First-principles data

[r2SCAN meta-GGA] SrNbF₇ (No. 11): rms displacement at 298 K (Sr, a) = 0.102 Å, rms displacement at 298 K (Sr, b) = 0.095 Å, rms displacement at 298 K (Sr, c) = 0.088 Å, rms displacement at 298 K (Nb, a) = 0.080 Å, rms displacement at 298 K (Nb, b) = 0.084 Å, rms displacement at 298 K (Nb, c) = 0.079 Å